DFT results

ωB97M-V/SMD//B3LYP-D4 with no outer waters predicts that the aqueous conversion of [ScCl2(H2O)5]⁺ (pentagonal bipyramidal, singlet) to [ScCl2(H2O)4]⁺ (octahedral, singlet) (any H2O consumed or released counted as liquid water) (remark: not checked against measurements) has a ΔG°(25 °C) of -16.0 kJ/mol. LC-ωPBE-D3(BJ)/SMD//B3LYP-D4 with no outer waters gives the aqueous conversion of [Ga(C2H3N3)(OH)(H2O)4]²⁺ (octahedral, singlet, ligand bound by 1 ring N, protonated at ring N) to [Ga(C2H3N3)(OH)(H2O)3]²⁺ (trigonal bipyramidal, singlet, ligand bound by 1 ring N, protonated at ring N) (balanced by liquid water; ligand, in any protonation state: 1,2,4-triazole) (remark: not checked against measurements) a ΔG°(25 °C) of 12.2 kJ/mol. LC-ωPBE-D3(BJ)/SMD//B3LYP-D4 with no outer waters gives the aqueous conversion of [Mn(HO2)3(H2O)3]⁻ (distorted octahedral, sextet, ligand bound by 2 O and 1 OH, protonated at O ×2 and coordinated O) to [Mn(HO2)3(H2O)2]⁻ (trigonal bipyramidal, sextet, ligand bound by 3 O, protonated at O ×3) (balanced by liquid water; ligand, in any protonation state: peroxide) (remark: not checked against measurements) a ΔG°(25 °C) of -14.1 kJ/mol. ωB97M-V/SMD//B3LYP-D4 with no outer waters predicts that the formation of trigonal bipyramidal [ZrCl(OH)₃(H₂O)] (singlet) from distorted octahedral [ZrCl(OH)₃(H₂O)₂] (singlet) in water (any H2O consumed or released counted as liquid water) (remark: not checked against measurements) has a ΔG°(25 °C) of 27.2 kJ/mol. r²SCAN-D4/SMD//B3LYP-D4 with no outer waters predicts that the aqueous conversion of [Hg(C2H7NO)(H2O)3]²⁺ (roughly trigonal bipyramidal, singlet, ligand bound by 1 alcohol OH and 1 amine N, protonated at coordinated alcohol O) to [Hg(C2H7NO)(H2O)2]²⁺ (seesaw, singlet, ligand bound by 1 alcohol OH and 1 amine N, protonated at coordinated alcohol O) (balanced by liquid water; ligand, in any protonation state: ethanolamine) (remark: not checked against measurements) has a ΔG°(25 °C) of 0.9 kJ/mol. ωB97M-V/SMD//B3LYP-D4 with no outer waters gives the aqueous conversion of [Cu(H3SiO4)(OH)(H2O)3] (square pyramidal, doublet, ligand bound by 1 O, protonated at O ×3) to [Cu(H2SiO4)(H2O)2] (square planar, doublet, ligand bound by 2 O, protonated at O ×2) (balanced by liquid water; ligand, in any protonation state: silicate) (remark: not checked against measurements) a ΔG°(25 °C) of 9.9 kJ/mol. LC-ωPBE-D3(BJ)/SMD//B3LYP-D4 with no outer waters predicts that the aqueous conversion of [MoO2(C2O4)2]²⁻ (distorted octahedral, singlet, ligand bound by 4 carboxyl O) to [MoO2(C2HO4)(C2O4)(OH)]²⁻ (octahedral, singlet, ligand bound by 3 carboxyl O, protonated at carboxyl O) (balanced by liquid water; ligand, in any protonation state: oxalate) (remark: not checked against measurements) has a ΔG°(25 °C) of 27.5 kJ/mol. ωB97M-V/SMD//B3LYP-D4 with no outer waters predicts that the aqueous conversion of [Ce(OH)2(H2O)5]⁺ (distorted capped trigonal prismatic, doublet) to [Ce(OH)2(H2O)4]⁺ (octahedral, doublet) (any H2O consumed or released counted as liquid water) (remark: not checked against measurements) has a ΔG°(25 °C) of -2.8 kJ/mol. LC-ωPBE-D3(BJ)/SMD//B3LYP-D4 with no outer waters gives the aqueous conversion of [ZnCl(H2O)5]⁺ (octahedral, singlet) to [ZnCl(H2O)3]⁺ (tetrahedral, singlet) (balanced by liquid water) (remark: not checked against measurements) a ΔG°(25 °C) of -6.0 kJ/mol. r²SCAN-D4/SMD//B3LYP-D4 with no outer waters predicts that the aqueous conversion of [TiF(OH)(H2O)4]²⁺ (octahedral, singlet) to [TiF(OH)(H2O)5]²⁺ (pentagonal bipyramidal, singlet) (balanced by liquid water) (remark: not checked against measurements) has a ΔG°(25 °C) of 24.5 kJ/mol. PBE0-D3(BJ)/SMD//B3LYP-D4 with no outer waters gives the aqueous conversion of [Sn(C2H3N3)(H2O)3]²⁺ (distorted seesaw, singlet, ligand bound by 1 ring N, protonated at ring N) to [Sn(C2H3N3)(H2O)4]²⁺ (square pyramidal, singlet, ligand bound by 1 ring N, protonated at ring N) (balanced by liquid water; ligand, in any protonation state: 1,2,4-triazole) (remark: not checked against measurements) a ΔG°(25 °C) of 5.1 kJ/mol. LC-ωPBE-D3(BJ)/SMD//B3LYP-D4 with no outer waters gives the aqueous conversion of [MoO2(C6H5O)(OH)(H2O)2] (distorted octahedral, singlet, ligand bound by 1 phenolic O) to [MoO2(C6H5O)(OH)] (tetrahedral, singlet, ligand bound by 1 phenolic O) (balanced by liquid water; ligand, in any protonation state: phenolate) (remark: not checked against measurements) a ΔG°(25 °C) of -10.8 kJ/mol. LC-ωPBE-D3(BJ)/SMD//B3LYP-D4 with no outer waters gives the aqueous conversion of [Zr(C2O4)2(H2O)4] (square antiprismatic, singlet, ligand bound by 4 carboxyl O) to [Zr(C2O4)2(H2O)5] (tricapped trigonal prismatic, singlet, ligand bound by 4 carboxyl O) (balanced by liquid water; ligand, in any protonation state: oxalate) (remark: not checked against measurements) a ΔG°(25 °C) of 36.9 kJ/mol. r²SCAN-D4/SMD//B3LYP-D4 with no outer waters predicts that the aqueous conversion of [Mg(SO4)(H2O)5] (octahedral, singlet, ligand bound by 1 sulfuryl O) to [Mg(SO4)(H2O)4] (octahedral, singlet, ligand bound by 2 sulfuryl O) (balanced by liquid water; ligand, in any protonation state: sulfate) (remark: not checked against measurements) has a ΔG°(25 °C) of 13.1 kJ/mol. ωB97M-V/SMD//B3LYP-D4 with 12 explicit outer waters and a learned potential's vibrations gives the aqueous conversion of [Cu(C3H2O4)2(H2O)]³⁻ (T-shaped, singlet, ligand bound by 2 carboxyl O) to [Cu(C3H2O4)2(H2O)]³⁻ (tetrahedral, singlet, ligand bound by 3 carboxyl O) (ligand, in any protonation state: malonate) (remark: not checked against measurements; unsure by about 10 kJ/mol) a ΔG°(25 °C) of 28.0 kJ/mol. ωB97M-V/SMD//B3LYP-D4 with no outer waters gives the aqueous conversion of [ReO3Cl(H2O)2] (distorted octahedral, singlet) to [ReO3Cl] (tetrahedral, singlet) (any H2O consumed or released counted as liquid water) (remark: not checked against measurements) a ΔG°(25 °C) of -2.1 kJ/mol. PBE0-D3(BJ)/SMD//B3LYP-D4 with no outer waters predicts that the aqueous conversion of [In(HO2)(H2O)5]²⁺ (octahedral, singlet, ligand bound by 1 O, protonated at O) to [In(HO2)(H2O)6]²⁺ (capped octahedral, singlet, ligand bound by 1 O, protonated at O) (balanced by liquid water; ligand, in any protonation state: peroxide) (remark: not checked against measurements) has a ΔG°(25 °C) of 19.8 kJ/mol. r²SCAN-D4/SMD//B3LYP-D4 with no outer waters gives the aqueous conversion of [Co(C4H4O6)(H2O)3] (octahedral, quartet, ligand bound by 1 alcohol OH and 2 carboxyl O, protonated at alcohol O and coordinated alcohol O) to [Co(C4H4O6)(H2O)5] (octahedral, quartet, ligand bound by 1 carboxyl O, protonated at alcohol O ×2) (balanced by liquid water; ligand, in any protonation state: L-tartrate) (remark: not checked against measurements) a ΔG°(25 °C) of 2.1 kJ/mol. PBE0-D3(BJ)/SMD//B3LYP-D4 with no outer waters gives the aqueous conversion of [Sn(HPO4)(H2O)3] (distorted seesaw, singlet, ligand bound by 1 phosphoryl O, protonated at phosphoryl O) to [Sn(HPO4)(H2O)2] (trigonal pyramidal, singlet, ligand bound by 1 phosphoryl O, protonated at phosphoryl O) (balanced by liquid water; ligand, in any protonation state: phosphate) (remark: not checked against measurements) a ΔG°(25 °C) of 5.1 kJ/mol. LC-ωPBE-D3(BJ)/SMD//B3LYP-D4 with no outer waters predicts that the aqueous conversion of [Co(C2H3N4)(H2O)5]⁺ (octahedral, quartet, ligand bound by 1 ring N) to [Co(C2H4N4)(OH)(H2O)4]⁺ (octahedral, quartet, ligand bound by 1 ring N, protonated at ring N) (balanced by liquid water; ligand, in any protonation state: 3-amino-1,2,4-triazole) (remark: not checked against measurements) has a ΔG°(25 °C) of 3.7 kJ/mol. PBE0-D3(BJ)/SMD//B3LYP-D4 with no outer waters gives the aqueous conversion of [Ce(O2)(H2O)6]²⁺ (distorted dodecahedral, singlet, ligand bound by 2 O) to [Ce(O2)(H2O)5]²⁺ (pentagonal bipyramidal, singlet, ligand bound by 2 O) (balanced by liquid water; ligand, in any protonation state: peroxide) (remark: not checked against measurements; a structure keeps a stray imaginary mode) a ΔG°(25 °C) of 9.2 kJ/mol. PBE0-D3(BJ)/SMD//B3LYP-D4 with no outer waters predicts that the aqueous conversion of [GeCl3(OH)2]⁻ (trigonal bipyramidal, singlet) to [GeCl3(OH)2(H2O)]⁻ (octahedral, singlet) (balanced by liquid water) (remark: not checked against measurements) has a ΔG°(25 °C) of 32.4 kJ/mol. LC-ωPBE-D3(BJ)/SMD//B3LYP-D4 with no outer waters predicts that the aqueous conversion of [Cu(HPO4)(H2O)4] (square pyramidal, doublet, ligand bound by 1 phosphoryl O, protonated at phosphoryl O) to [Cu(HPO4)(H2O)4] (octahedral, doublet, ligand bound by 2 phosphoryl O, protonated at phosphoryl O) (ligand, in any protonation state: phosphate) (remark: not checked against measurements) has a ΔG°(25 °C) of 4.3 kJ/mol. ωB97M-V/SMD//B3LYP-D4 with 12 explicit outer waters and a learned potential's vibrations predicts that the aqueous conversion of [GeCl2(OH)2(H2O)] (trigonal bipyramidal, singlet) to [GeCl2(OH)2] (tetrahedral, singlet) (any H2O consumed or released counted as liquid water) (remark: not checked against measurements; unsure by about 10 kJ/mol) has a ΔG°(25 °C) of 5.0 kJ/mol.